DFT results

InPd$_{5}$Se$_{2}$ (I4/mmm) by r2SCAN+rVV10 => bulk resistivity times mean free path along the axis where the product is largest 58.5 ×10⁻¹⁶ Ω m²
Au$_{8}$Sc$_{2}$Zn (Immm) by r2SCAN => bulk resistivity times mean free path along the axis where the product is largest 22.8 ×10⁻¹⁶ Ω m²